* SrCa2WO6 (Pc): r²SCAN energy of formation -3.05 eV/atom